Crystal & Symmetry & Functional & Result \\
\hline
tetragonal RbAgH$_{3}$ & I4/mmm & r2SCAN+rVV10 & density ρ 4.36 g/cm^3; E$_{compound}$ − E$_{competing}$ phases 81 meV per atom; cohesive energy per atom 2.23 eV atom⁻¹ \\
hexagonal WB$_{3}$As$_{5}$ & P6$_{3}$mc & r2SCAN & density ρ 7.07 g/cm^3; E$_{compound}$ − E$_{competing}$ phases 93 meV per atom; cohesive energy per atom 4.60 eV atom⁻¹ \\
tetragonal Pm$_{3}$S$_{4}$ & I$\bar{4}$2d & r2SCAN+rVV10 & density ρ 6.06 g/cm^3; E$_{compound}$ − E$_{competing}$ phases 31 meV per atom; DOS at the Fermi level 0.48 per eV per atom \\
tetragonal Lu$_{2}$Hf$_{5}$N$_{8}$ & I4/mmm & r2SCAN & density ρ 11.90 g/cm^3; E$_{compound}$ − E$_{competing}$ phases 89 meV per atom; cohesive energy per atom 7.14 eV atom⁻¹; DOS at the Fermi level 0.13 per eV per atom \\